otherwise H-covered Si(001)-2×1, band of the umbrella of CH3 bonded to Ge (one mode per cell) at the reacting site after the step SiH3CH3(g) → SiH3* + CH3* (at the two atoms of one dimer (bare Ge and bare Ge)), 2.4 nm² cell; DFT-PBEsol (remark: not checked against measurements; the product may have lower forms; rough, from few k-points); integrated IR absorption intensity per cell, summed over both in-plane polarisations 3.2 km/mol
α-cristobalite SiO2(101) with 4.9 single silanols per nm², band of the symmetric C-H stretch of CH3 bonded to N (2 modes per cell) at the reacting site after the step O-Hf(C5H5)(NMe2)2* → O-HfH(C5H5)(NMe2)* + MeN=CH2 (earlier: HfCp(NMe2)3 binds at O-H and loses NMe2 as HNMe2), 1.6 nm² cell; r²SCAN+rVV10 (remark: not checked against measurements; the product may have lower forms); infrared band strength per cell for out-of-plane polarisation 38 km/mol